DFT results

Within GGA-PBEsol, Sr4RhSbO8 (space group C2/m) (+1.5% uniaxial strain along [010]) is found to have an energy relative to the unstrained cell of 2.169 meV/atom and a uniaxial stress, positive in tension of 3.213 GPa.
Within GGA-PBE, La3FeAl2O9 (space group #123) (-3% uniaxial deformation along [001]) is found to have a mean transverse strain of 0.855 %.
Within r²SCAN, Ge3Si (space group #164) (+1.6% uniaxial deformation along [0001]) is found to have an energy relative to the unstrained cell of 3.042 meV/atom and a uniaxial stress, positive in tension of 2.767 GPa.
Ir3Ni3Cd8 (space group #12) (+0.8% biaxial strain parallel to (010)) was studied in SevenNet-0 (machine-learned potential), where its volume equals 17.8 Å³ per atom.
Pb5SnSe6 (space group #10) was studied in r²SCAN, where its calculated band gap equals 0.31 eV.
Sn4S7Se (space group #160) was studied in GGA-PBE (remark: doubtful), where its hole mass (harmonic mean over directions) equals 0.999 m_e.
Within GGA-PBE, Mn3CdZn2 (space group Cmmm) is found to have a density of states within about 0.2 eV of the Fermi level of 0.836 states/eV per atom, a spin polarisation near the Fermi level of -53.04 % and a largest spin moment on one atom of 3.126 μB.
Within PBE0@PBE, cubic SnO2 (space group #205) ((111)-plane biaxial strain: +2%, cell clamped out of plane) is found to have a calculated band gap of 1.65 eV. Measurements on SnO2 (P42/mnm) find a band gap of 3.7 eV (n-type).
TlBiO3 (space group Pm-3m) was studied in r²SCAN, where its volume equals 15.5 Å³ per atom.
Within PBE+D3, Rb2Zn3GeAs4 (space group #21) (remark: doubtful) is found to have a density of states within about 0.2 eV of the Fermi level of 0.115 states/eV per atom.
Mg2STe (space group #8) was studied in GGA-PBE, where its calculated smallest direct gap equals 1.934 eV.
In3P2As (space group #8) ((001)-plane biaxial strain: -3%, cell clamped out of plane) was studied in PET-OMat-S+D3(BJ) (machine-learned potential), where its energy relative to the unstrained cell equals 22.58 meV/atom and its mean in-plane stress, positive in tension equals -4.856 GPa.
Within GGA-PBE, InGaTe2 (space group #23) (+1% biaxial strain parallel to (010)) is found to have an energy relative to the unstrained cell of 0.658 meV/atom and a mean in-plane stress, positive in tension of 0.411 GPa.
LiHg5O3F5 (space group #160) was studied in vdW-DF2 (remark: doubtful), where its density of states within about 0.4 eV of the Fermi level equals 0.097 states/eV per atom.
CuSe (space group P63mc) was studied in PBE+D3(BJ), where its density of states within about 0.2 eV of the Fermi level equals 0.725 states/eV per atom, its mean Fermi velocity equals 4.874 10⁵ m/s and its energy relative to the P63/mmc structure equals 19.49 meV/atom.
Within GGA-PBE, Ba4HfZrTi2O12 (space group #38) (remark: doubtful) is found to have a hole mass (harmonic mean over directions) of 1.324 m_e.
MgCdZnS3 (space group #156) was studied in LDA (remark: doubtful), where its hole mass (harmonic mean over directions) equals 0.632 m_e.
Ge2STe (space group #6) (+0.8% biaxial strain parallel to (001)) was studied in LDA (remark: doubtful: the gap is so narrow that the bands may be crossed or inverted), where its calculated smallest direct gap equals 0.204 eV.
Within HSE06@PBE, WMo3Se8 (space group Pmm2) (+1.5% biaxial strain in the (010) plane, other dimensions held) is found to have a calculated band gap of 1.29 eV.
Within PBEsol+D3(BJ), CsLiAu2 (space group #123) (at a pressure of 2 GPa) (remark: doubtful) is found to have a density of states within about 0.2 eV of the Fermi level of 0.123 states/eV per atom.
NbCSi (space group #43) (at a pressure of 1.5 GPa) was studied in GGA-PBE, where its lattice constant a equals 5.196 Å, its lattice constant c equals 7.563 Å, its density equals 6.089 g/cm³ and its mean distance to the nearest neighbour equals 2.045 Å.
RuCo2NiSi8 (space group #8) (+1% uniaxial deformation along [001]) was studied in r²SCAN, where its calculated band gap equals 0.00 eV.
LaYCr2O6 (space group #146) (+2% strain along [0001], no Poisson relaxation) was studied in GGA-PBEsol, where its net moment equals 0.00 μB per atom.
LiCaSn (space group #194) was studied in PET-OMAD-S (machine-learned potential), where its lowest optical phonon at the zone centre (negative if imaginary) equals 55.90 cm⁻¹.